[r2SCAN+rVV10] P4mm BaTiO3(001) ferroelectric capacitor with SrO-terminated SrRuO3(001) top and bottom electrodes in short circuit, 17 cation planes thick, ending in TiO2, cubic perovskite SrRuO3 strained to fit the film, abrupt single-domain model, with Zr in place of all the outermost cations at its top interface, polarized away from the top interface, planes counted from the interface that the polarization points away from (remark: not checked against measurements): average cation Bader charge in cation layer 7 = 2.30 e, average cation Bader charge in cation layer 8 = 1.56 e, average cation Bader charge in cation layer 9 = 2.30 e, average cation Bader charge in cation layer 10 = 1.56 e, average cation Bader charge in cation layer 11 = 2.30 e, average cation Bader charge in cation layer 12 = 1.56 e
[r2SCAN+rVV10] short-circuited capacitor of tetragonal P4mm KNbO3(001) with TiC(001) electrodes, 17 cation planes thick, ending in NbO2, rock-salt TiC strained to fit the film, abrupt single-domain model, planes counted from the interface that the polarization points away from (remark: not checked against measurements; the electrode is strained by up to 8.1%): average cation Bader charge in cation layer 7 = 2.85 e, average cation Bader charge in cation layer 8 = 0.83 e, average cation Bader charge in cation layer 9 = 2.85 e, average cation Bader charge in cation layer 10 = 0.83 e, average cation Bader charge in cation layer 11 = 2.85 e, average cation Bader charge in cation layer 12 = 0.83 e
[r2SCAN+rVV10] a shorted capacitor of tetragonal (P4mm) PbTiO3 (001) between V(001) electrodes, 16 cation planes thick, ending in TiO2 below and PbO above, bcc V strained to fit the film, abrupt single-domain model, polarized toward the top interface, planes counted from the interface that the polarization points away from (remark: not checked against measurements; the electrode is strained by up to 7.9%): average cation Bader charge in cation layer 7 = 2.28 e, average cation Bader charge in cation layer 8 = 1.42 e, average cation Bader charge in cation layer 9 = 2.28 e, average cation Bader charge in cation layer 10 = 1.42 e, average cation Bader charge in cation layer 11 = 2.28 e, average cation Bader charge in cation layer 12 = 1.42 e
[r2SCAN+rVV10] orthorhombic (Pca2_1) Hf0.5Zr0.5O2(001) ferroelectric capacitor with Al(111) electrodes at zero bias, t_FE = 8 cation layers, ordered cations, fcc-Al strained to the FE lattice, abrupt monodomain model, P vs. cubic fluorite, layer 1 at the interface P points away from (remark: not checked against measurements; the electrode is strained by up to 6.9%): average cation Bader charge in cation layer 7 = 2.67 e, average cation Bader charge in cation layer 8 = 2.30 e
[r2SCAN+rVV10] P4mm KNbO3(001) ferroelectric capacitor with RuO2-terminated SrRuO3(001) top and bottom electrodes in short circuit, 17 cation planes thick, ending in KO, cubic perovskite SrRuO3 strained to fit the film, abrupt single-domain model, planes counted from the interface that the polarization points away from (remark: not checked against measurements): average cation Bader charge in cation layer 7 = 0.83 e, average cation Bader charge in cation layer 8 = 2.86 e, average cation Bader charge in cation layer 9 = 0.83 e, average cation Bader charge in cation layer 10 = 2.86 e, average cation Bader charge in cation layer 11 = 0.83 e, average cation Bader charge in cation layer 12 = 2.86 e
[r2SCAN+rVV10] orthorhombic (Pca2_1) Hf0.5Zr0.5O2(001) ferroelectric capacitor with W(110) electrodes at zero bias, 8 cation planes thick, ordered alloy, bcc W strained to fit the film, abrupt single-domain model, polarization counted from cubic fluorite, polarized from bottom to top, with one O moved from the film's outermost layer into the electrode at the bottom interface, one per 79 Å², neutral cell, planes counted from the interface that the polarization points away from (remark: not checked against measurements; the moved atom left the layer that it was put in): average cation Bader charge in cation layer 7 = 2.66 e, average cation Bader charge in cation layer 8 = 2.28 e
[r2SCAN+rVV10] orthorhombic (Pca2_1) HfO2(001) ferroelectric capacitor with Ru(0001) electrodes at zero bias, 8 cation planes thick, hcp Ru strained to fit the film, abrupt single-domain model, polarization counted from cubic fluorite, planes counted from the interface that the polarization points away from (remark: not checked against measurements; the electrode is strained by up to 6.4%): average cation Bader charge in cation layer 7 = 2.65 e, average cation Bader charge in cation layer 8 = 2.42 e
[r2SCAN+rVV10] a shorted capacitor of polar (Pca21) Hf0.5Zr0.5O2 (001) between Ti-ended TiB2(0001) electrodes, 8 cation planes thick, ordered alloy, AlB2-type TiB2 strained to fit the film, abrupt single-domain model, polarization counted from cubic fluorite, planes counted from the interface that the polarization points away from (remark: not checked against measurements): average cation Bader charge in cation layer 7 = 2.62 e, average cation Bader charge in cation layer 8 = 1.89 e
[r2SCAN+rVV10] wurtzite-type Al0.67Sc0.33N(0001) capacitor with N-terminated ZrN(111) electrodes at zero bias, 8 cation layers, cation-ordered alloy with the minority species in zigzag chains, rocksalt-structured ZrN strained into lattice match with the film, sharp-interface monodomain model, layers indexed from the interface at the tail of P (remark: not checked against measurements; an electrode reconstructed): average cation Bader charge in cation layer 7 = 2.23 e, average cation Bader charge in cation layer 8 = 2.24 e
[r2SCAN+rVV10] orthorhombic (Pca2_1) Hf0.5Zr0.5O2(001) ferroelectric capacitor with Ni(110) electrodes at zero bias, t_FE = 8 cation layers, ordered cations, fcc-Ni strained to the FE lattice, abrupt monodomain model, P vs. cubic fluorite, layer 1 at the interface P points away from (remark: not checked against measurements): average cation Bader charge in cation layer 7 = 2.67 e, average cation Bader charge in cation layer 8 = 2.42 e
[r2SCAN+rVV10] Rh(111)/wz-ZnO(0001)/Rh(111) heterostructure under short-circuit conditions, 8 cation layers thick, fcc Rh strained to match the film, abrupt interfaces, single domain, layers numbered along the polarization direction (remark: not checked against measurements): average cation Bader charge in cation layer 7 = 1.26 e, average cation Bader charge in cation layer 8 = 1.07 e
[r2SCAN+rVV10] a shorted capacitor of polar (Pca21) Hf0.5Zr0.5O2 (001) between O-ended IrO2(100) electrodes, 8 cation planes thick, ordered alloy, rutile IrO2 strained to fit the film, abrupt single-domain model, polarization counted from cubic fluorite, polarized from bottom to top, with one O moved from the film's outermost layer into the electrode at the bottom interface, one per 79 Å², neutral cell, planes counted from the interface that the polarization points away from (remark: not checked against measurements; the defect is spread over several sites; the film became distorted at an interface): average cation Bader charge in cation layer 7 = 2.66 e, average cation Bader charge in cation layer 8 = 2.63 e